Simulation summary

An O atom (bonded to 3 In and 1 Ga; to 2 In and 1 Ga without the defect; 2.08 Å from the defect) at an O vacancy holding one H (charge +1; as H on metal; the missing O was bonded to 3 In and 1 Ga; nearest metals In at 1.9 Å, In at 2.1 Å, Ga at 2.4 Å, In at 2.4 Å and Ga at 3.3 Å) in InGaZnO4 (amorphous) was studied in DFT-r2SCAN (remark: not checked against measurements; a learned potential made the glass; includes a lasting rearrangement of the glass; without the cell's charged background, about 0.2 eV higher per unit of positive charge; with the core hole its sign may differ), where its O 1s binding energy shift in the initial-state approximation, relative to the O mean in the pristine film equals 0.17 eV and its initial-state O 1s core-level binding energy shift relative to the same atom in the defect-free structure equals 0.74 eV. An O atom (bonded to 1 In and 4 Zn; 3.11 Å from the defect) at an O vacancy holding one H (charge -1; as H on metal; the missing O was bonded to 1 In and 3 Zn; nearest metals Zn at 1.5 Å, Zn at 1.7 Å, Zn at 1.8 Å, Zn at 2.6 Å and Zn at 2.9 Å) in amorphous In-Zn oxide (In:Zn = 1:3) was studied in DFT-r2SCAN (remark: not checked against measurements; a learned potential made the glass; metals trap two of the electrons, and in HSE06 such forms are almost never as stable as charge +1; without the cell's charged background, about 0.2 eV higher per unit of positive charge; with the core hole its sign may differ), where its O 1s binding energy shift in the initial-state approximation, relative to the O mean in the pristine film equals -0.54 eV and its initial-state O 1s core-level binding energy shift relative to the same atom in the defect-free structure equals -0.05 eV. An O atom (bonded to 3 In; 2.69 Å from the defect) at an O vacancy (charge 0; the missing O was bonded to 2 In, 1 Ga and 1 Zn; nearest metals In at 1.4 Å, Ga at 1.7 Å, Zn at 2.5 Å, In at 2.5 Å and In at 3.7 Å) in amorphous In-Ga-Zn oxide (In:Ga:Zn = 3:1:1) was studied in DFT-r2SCAN (remark: not checked against measurements; a learned potential made the glass; with the core hole its sign may differ), where its O 1s binding energy shift in the initial-state approximation, relative to the O mean in the pristine film equals -0.30 eV and its initial-state O 1s core-level binding energy shift relative to the same atom in the defect-free structure equals 0.19 eV. An O atom (bonded to 1 In and 3 Zn; 3.49 Å from the defect) at interstitial H (charge -1; as a hydroxyl; nearest metals Zn at 2.3 Å, In at 2.4 Å, In at 2.7 Å, In at 2.8 Å and In at 3.0 Å) in amorphous In-Ga-Zn-O (In:Ga:Zn = 3:1:2) was studied in DFT-r2SCAN (remark: not checked against measurements; a learned potential made the glass; metals trap two of the electrons, and in HSE06 such forms are almost never as stable as charge +1; includes a lasting rearrangement of the glass; without the cell's charged background, about 0.2 eV higher per unit of positive charge; with the core hole its sign may differ), where its O 1s binding energy shift in the initial-state approximation, relative to the O mean in the pristine film equals 0.24 eV and its initial-state O 1s core-level binding energy shift relative to the same atom in the defect-free structure equals 0.09 eV. An O atom (bonded to 3 Ga; to 2 In and 2 Ga without the defect; 2.94 Å from the defect) at interstitial H (charge +1; as a hydroxyl; nearest metals Ga at 2.3 Å, Ga at 2.5 Å, Zn at 2.7 Å, Ga at 3.3 Å and In at 3.3 Å) in amorphous In-Ga-Zn-O (In:Ga:Zn = 2:1:2) was studied in DFT-r2SCAN (remark: not checked against measurements; a learned potential made the glass; includes a lasting rearrangement of the glass; without the cell's charged background, about 0.2 eV higher per unit of positive charge; with the core hole its sign may differ), where its O 1s binding energy shift in the initial-state approximation, relative to the O mean in the pristine film equals -0.37 eV and its initial-state O 1s core-level binding energy shift relative to the same atom in the defect-free structure equals -0.13 eV. An O atom (bonded to 3 Ga; 3.47 Å from the defect) at an O vacancy (charge 0; the missing O was bonded to 3 Ga; nearest metals Ga at 1.6 Å, Ga at 1.6 Å, Ga at 3.0 Å, Ga at 3.1 Å and Ga at 3.8 Å) in Ga2O3 (amorphous) was studied in DFT-r2SCAN (remark: not checked against measurements; a learned potential made the glass; with the core hole its sign may differ), where its O 1s binding energy shift in the initial-state approximation, relative to the O mean in the pristine film equals -0.17 eV and its initial-state O 1s core-level binding energy shift relative to the same atom in the defect-free structure equals 0.19 eV. An O atom (bonded to 4 Ga; 3.07 Å from the defect) at an O vacancy (charge 0; the missing O was bonded to 1 Ga and 2 Zn; nearest metals Ga at 1.4 Å, Zn at 1.6 Å, Zn at 2.2 Å, Ga at 3.1 Å and Ga at 3.5 Å) in amorphous oxide of Ga and Zn in the atomic ratio 1:1 was studied in DFT-r2SCAN (remark: not checked against measurements; a learned potential made the glass; with the core hole its sign may differ), where its O 1s binding energy shift in the initial-state approximation, relative to the O mean in the pristine film equals 0.29 eV and its initial-state O 1s core-level binding energy shift relative to the same atom in the defect-free structure equals -0.22 eV. Within DFT-r2SCAN, an O atom (bonded to 2 In and 1 Ga; to 3 In and 1 Ga without the defect; 3.43 Å from the defect) at interstitial H (charge -1; as H on metal; nearest metals In at 1.9 Å, Zn at 1.9 Å, Zn at 2.4 Å, In at 2.5 Å and Ga at 3.2 Å) in amorphous In-Ga-Zn-O (In:Ga:Zn = 5:1:6) (remark: not checked against measurements; a learned potential made the glass; usually not the lowest form at this charge; without the cell's charged background, about 0.2 eV higher per unit of positive charge; with the core hole its sign may differ) is found to have an O 1s binding energy shift in the initial-state approximation, relative to the O mean in the pristine film of -0.10 eV and an initial-state O 1s core-level binding energy shift relative to the same atom in the defect-free structure of -0.04 eV.